| compound | case | method | remark | result |
|---|---|---|---|---|
| dried a-SiO2 with strained, exposed Si sites and 1.4 free OH/nm² | bis(ethylcyclopentadienyl)ruthenium adsorbed on a full inhibitor layer of butanethiol (bound by BuSH → C4H9S* + H*; 0.7 per nm²), cell footprint 1.45 nm², gas pressure set to 10 Pa | transition-state theory on rev-vdW-DF2//r2SCAN+rVV10 | not checked against measurements; one patch of a glass that a learned potential made; the slab has a lower form; with estimated vibrations | log10 of the equilibrium fractional coverage by the intact molecule at 250 °C, ignoring reactions -7.3 |
| W (110), bare | reaction [C4H9S]* + Si(OH)(OtBu)3 → OH* + [C4H9S]Si(OtBu)3 (Si(OH)(OtBu)3 = tris(tert-butoxy)(hydroxy)silane) at a full inhibitor layer of butanethiol (bound by BuSH → C4H9S* + ½ H2; 6.1 per nm²), less one molecule per cell,, cell footprint 1.48 nm², gas pressure set to 10 Pa | transition-state theory on rev-vdW-DF2//r2SCAN+rVV10 | not checked against measurements; a surface atom is drawn up, over an unknown barrier; an inhibitor lifts off the surface, over an unknown barrier; from a constrained structure, not a true saddle; the reference layer relaxed to a lower form; with estimated vibrations | log10 of the rate constant from the adsorbed state in s⁻¹ at 250 °C -76.9 |
| TiN(111), with a full layer of O in the places of the next N, and H on one O in three, carrying the product of O-H* + CoCp2 → O-Co(C5H5)* + CpH | reaction Co(C5H5)* + H2 → CoH(C5H5)* + H* (with that H on an atom that held the fragment), cell footprint 0.93 nm², gas pressure set to 10 Pa | transition-state theory on optB88-vdW//r2SCAN+rVV10 | not checked against measurements; the precursor's own reaction is doubtful; the product can fall back, so it assumes a further step that takes 1 s; the reference surface isn't in its lowest form; with estimated vibrations | log10 of the site-normalized net reaction rate in s⁻¹ at 150 °C, with competing channels neglected -15.8; log10 of the site-normalized net reaction rate in s⁻¹ at 250 °C, with competing channels neglected -15.1; log10 of the site-normalized net reaction rate in s⁻¹ at 350 °C, with competing channels neglected -14.7; log10 of the site-normalized net reaction rate in s⁻¹ at 450 °C, with competing channels neglected -14.3 |
| amorphous HfO2 surface bearing 6.7 OH groups per nm² | reaction O-H* + ZnEt2 → O-ZnEt* + C2H6 (ZnEt2 = diethylzinc) at a full inhibitor layer of (dimethylamino)trimethylsilane (bound by SiMe3(NMe2) + H* → SiC3H9* + C2H7N; 2.5 per nm²), less one molecule per cell,, cell footprint 1.19 nm², gas pressure set to 10 Pa | transition-state theory on r2SCAN+rVV10 | not checked against measurements; one patch of a glass that a learned potential made; with estimated vibrations | log10 of the desorption rate constant of the gaseous product in s⁻¹ at 250 °C 11.7; log10 of the reaction probability at 250 °C 0.0 |